At the r²SCAN+rVV10 level, Ca7LaN3 (space group P3m1) shows a layer exfoliation energy of 80.1 meV/Å^2, an exfoliation energy of 336 meV per atom, an exfoliation energy relative to a lower-energy bulk stacking of 82.7 meV/Å^2, a N(E_F) of the monolayer of 0.50 per eV per atom and a work function difference ΔΦ between the two faces of the monolayer of 0.02 eV. At the r²SCAN+rVV10 level, orthorhombic tantalum platinum telluride TaPtTe5 (space group Cmcm, no. 63) shows a layer exfoliation energy of 20.8 meV/Å^2, an exfoliation energy of 86 meV per atom, a N(E_F) of the monolayer of 0.15 per eV per atom, a monolayer work function of 4.88 eV and a vertical distance between the top and bottom atoms of a layer of 4.40 angstrom. According to r²SCAN+rVV10, monoclinic Rb(NH3)2Se (space group C2/c, no. 15) has a layer exfoliation energy of 12.1 meV/Å^2, an exfoliation energy of 17 meV per atom, a monolayer work function of 2.00 eV, a vertical distance between the top and bottom atoms of a layer of 7.89 angstrom and a center-to-center distance between adjacent layers in the bulk of 9.54 angstrom. According to r²SCAN+rVV10, trigonal Hf2CBrCl (space group P3m1, no. 156) has a layer exfoliation energy of 18.9 meV/Å^2, an exfoliation energy of 38 meV per atom, a N(E_F) of the monolayer of 0.22 per eV per atom, a valence–conduction band overlap in the monolayer of 0.53 eV and a work function difference ΔΦ between the two faces of the monolayer of 0.25 eV. According to r²SCAN+rVV10, triclinic indium selenide InSe3 (space group P1, no. 1) has a layer exfoliation energy of 17.9 meV/Å^2, an exfoliation energy of 80 meV per atom, a work function difference ΔΦ between the two faces of the monolayer of 0.41 eV, a vertical distance between the top and bottom atoms of a layer of 3.82 angstrom and a center-to-center distance between adjacent layers in the bulk of 6.44 angstrom. According to r²SCAN+rVV10, monoclinic GeIr2Se5 (space group P2/m, no. 10) has a layer exfoliation energy of 19.2 meV/Å^2, an exfoliation energy of 34 meV per atom and a monolayer IP of 6.25 eV. According to r²SCAN+rVV10, monoclinic tantalum niobium telluride TaNb2Te6 (space group Cm, no. 8) has a layer exfoliation energy of 27.9 meV/Å^2, an exfoliation energy of 111 meV per atom, a N(E_F) of the monolayer of 0.53 per eV per atom, a work function difference ΔΦ between the two faces of the monolayer of 0.02 eV and a vertical distance between the top and bottom atoms of a layer of 3.98 angstrom. According to r²SCAN+rVV10, rhombohedral Ba-Ca-Rh-Ga compound BaCaRhGa (space group R3m, no. 160) has a layer exfoliation energy of 40.2 meV/Å^2, an exfoliation energy of 160 meV per atom, an exfoliation energy relative to a lower-energy bulk stacking of 40.7 meV/Å^2, a N(E_F) of the monolayer of 0.81 per eV per atom and a work function difference ΔΦ between the two faces of the monolayer of 0.20 eV.